Formula, Symmetry, System, Functional, Remark, Result
C, Fd-3m, "Ag on C's site, charge -1, spin 1, about C3v symmetry, nucleus: C with 4 C at 1.47 to 1.56 Å, 2.64 Å from the atom with the most spin, mean of 3 alike", HSE, -, isotropic ¹³C hyperfine coupling constant -8.83 MHz; b(¹³C) (where A∥ = a + 2b) 0.39 MHz; ∫(ρ↑ − ρ↓) dV over the atom's Voronoi cell -0.007 electrons; s-projected spin magnetization within the atom's PAW sphere -0.003 electrons; p contribution to the site's PAW-sphere spin magnetisation -0.011 electrons
Ti, P6_3/mmc, "suspended 0.61 nm diameter [2-1-10]-oriented nanowire, temperature 300 K, axial current flow, 5 atoms in the 1D unit cell", r²SCAN, "not checked against measurements; partly reconstructed from the ideal cut; magnetic here, unlike the bulk, perhaps spuriously; a lower magnetic state may have been missed", ballistic conductance at E − EF = -0.2 eV 3.19 G₀; ballistic conductance at E − EF = -0.1 eV 3.03 G₀; ballistic conductance at E − EF = +0.1 eV 2.90 G₀; ballistic conductance at E − EF = +0.2 eV 3.36 G₀
"rearranged form of amorphous InGaZnO4 with OH, then modified (OH replaced by F: 3.4 per nm²)", -, "recoil ejection of InF from the surface, kick along the outward normal to the group InF as a whole, which has 4 In-O and 1 In-F bonds to the surface and whose In lies 1.99 Å below the highest atom, 1.16 nm² cell at 0 K", HSE06 on r2SCAN geometries, not checked against measurements; a learned potential made the glass, unrelaxed removal energy of neutral InF (all atoms fixed) 8.35 eV
subsurface interstitial N under the Sc-terminated ScSi(010) surface, -, "axes c < a < b, the most weakly bound atom of an adsorbed layer of 5.2 N atoms/nm² (3 per cell), with the others left on the surface, most stable site 2.15 to 4.3 Å deep", rev-vdW-DF2, this method missed its lab check on pure metals, energy relative to the N adatom -0.22 eV
wurtzite AlN, -, "pair made of a substitutional Ge impurity at the Al site and a substitutional Sc impurity at the Al site, charge 0, spin 1/2, about C1 symmetry, nucleus: Sc with 4 N at 2.05 to 2.10 Å, part of the defect, 2.86 Å from the atom with the most spin", PBEsol on HSE06 geometries, not checked against measurements; this charge is never the stable one, ⁴⁵Sc quadrupolar coupling constant CQ -11.1 MHz
RhSi, Pnma, V_Si–He complex, r2SCAN+rVV10 on rescaled r2SCAN geometries, not checked against measurements, log10 of the vacancy concentration per host atom required to trap 50% of the He at 100 °C -35.0; log10 of the vacancy concentration per host atom required to trap 50% of the He at 400 °C -19.9; log10 of the vacancy concentration per host atom required to trap 50% of the He at 800 °C -12.9
Pt2Si, I4/mmm, "suspended 0.45 nm diameter [001]-oriented nanowire, wire stoichiometry Pt4Si2, 6 atoms in the 1D unit cell, temperature 300 K, axial current flow", PBEsol on rescaled r2SCAN geometries, "not checked against measurements; partly reconstructed from the ideal cut; gapped, so only thermal carriers conduct and the value is very unsure", ballistic conductance Gb 0.396 G₀; area-specific ballistic conductance G_bal/A 0.198 ×10¹⁵ S/m²; Sharvin conductance per unit area relative to the bulk value 0.198; electrical conductivity normalized to the bulk value for the same constant relaxation time 0.0700
Al4Sb3As, P-43m, "substitutional Ti impurity at the Al site, alloy with an ordered atomic arrangement", r2SCAN+rVV10 with HSE06 band edges, this method missed its lab check, most positive thermodynamically stable charge state 1 e; lowest stable net charge -1 e
"zinc-doped Hf0.5Zr0.5O2, monoclinic P21/c polymorph, 3.12% cation-site substitution, 1.56% of O sites vacant as compensation", -, "film constrained in plane to the (111) net of the polar phase, biaxially strained by 0%, own lowest-energy orientation, alloy modeled by one Zr16Hf15ZnO63 SQS", HSE06 on r2SCAN+rVV10 geometries, not checked against measurements; the monoclinic phase is strongly distorted, highest occupied state relative to that of the polar Pca2_1 film (anion alignment) -0.13 eV; conduction band minimum relative to that of the polar Pca21 film (aligned at the anions) 0.15 eV
an O vacancy in amorphous In-Hf oxide (In:Hf = 5:1), -, -, HSE06 (relaxed in HSE06), a learned potential made the glass; not checked against measurements, "standard deviation among sites of the lowest single-hop migration barrier of the vacancy, charge state +2 0.32 eV"
amorphous Ga-Zn oxide (Ga:Zn = 1:1), -, "Zn atom (bonded to 4 O at 1.93 to 2.14 Å), defect-free, quenched sample 7", r²SCAN, such values missed their lab check; a learned potential made the glass, QCC C_Q for Zn-67 28.0 MHz; asymmetry parameter η of the electric field gradient tensor 0.19
Ni3Si, Pm-3m, "Ar migration by the interstitial mechanism, at rest Ar takes a site of Si and pushes that atom out", r²SCAN, "not checked against measurements; the lowest interstitial has a host atom off its site, which may take a high barrier to reach; in the undisturbed crystal it would dissolve less, bind to vacancies more strongly and perhaps move faster; the small cell strains the interstitial, raising its energy; the small cell strains the saddle, raising its energy; reaching this path from the most stable site may cost more", "migration energy for three-dimensional diffusion excluding zero-point energy 0.72 eV; Em (3D diffusion, with ZPE) 0.71 eV"
the reaction Ir(CH2CHCH2)3* → Ir(CH2CHCH2)2(CH2CCH2)* + H* on Ir(211) precovered with 7.7 O per nm², -, 1.82 nm² cell, optB88-vdW//rev-vdW-DF2, the same calculation in rev-vdW-DF2 missed its lab check on clean surfaces' barriers; it binds differently on the clean surface, "change in apparent activation energy relative to the clean surface, both measured from the gas phase 3.31 eV"
amorphous In-Ga-Zn oxide (In:Ga:Zn = 1:1:2), -, "In atom (bonded to 5 O; 3.07 Å from the defect) at an O vacancy with one H 2.1 Å away (charge -1; as H on metal; the missing O was bonded to 2 Ga and 1 Zn; the metals nearest to the vacant site are Ga at 1.4 Å, Ga at 1.4 Å, Zn at 2.1 Å, In at 3.1 Å and Zn at 3.1 Å)", r²SCAN, "not checked against measurements; a learned potential made the glass; metals trap two of the electrons, and in HSE06 such forms are almost never as stable as charge +1; without the cell's charged background, about 0.2 eV higher per unit of positive charge; with the core hole its sign may differ", initial-state In 1s binding energy relative to the average for indium in the defect-free film 0.15 eV; initial-state In 1s core-level binding energy shift relative to the same atom in the defect-free structure 0.10 eV
SiMe3(NHSiMe3) adsorbed on bare GaAs(110), -, associative (non-dissociative) adsorption at 0.74 nm⁻², r2SCAN+rVV10, this method missed its lab check, adsorption energy E_ads (negative = exothermic) -0.88 eV
sublimation 1/2 Ti2(C11H17)2F6(s) → TiC11F3H17(g) (C11H17 has SMILES CCc1c(C)c(C)[c-](C)c1C), -, "crystal of discrete molecules packed in P21/c, 8 f.u. in the primitive cell", PBE0-D4//rev-vdW-DF2, the same calculation in rev-vdW-DF2 missed its lab check on differences between like compounds, "electronic energy change on sublimation (no vibrational terms) 91.5 kJ mol⁻¹; ΔH_subl at 298 K (est., static energy less 2RT) 86.5 kJ mol⁻¹"